| compound | symmetry | functional | result |
|---|---|---|---|
| VCuPd$_{2}$ | I$\bar{4}$m2 | GGA-PBEsol | DOS near E$_{F}$ (about ±0.2 eV) 0.787 states/eV per atom; avg. Fermi velocity v$_{F}$ 2.827 10⁵ m/s; spin polarization near the Fermi level 50.39 %; arithmetic mean of the Voigt and Reuss shear moduli 75.49 GPa; Young's modulus (Voigt–Reuss–Hill average) 201.0 GPa; C$_{11}$ 257.6 GPa |
| HfPdCu | I4mm | r²SCAN+SOC | DOS near E$_{F}$ (about ±0.2 eV) 0.356 states/eV per atom; avg. Fermi velocity v$_{F}$ 5.344 10⁵ m/s |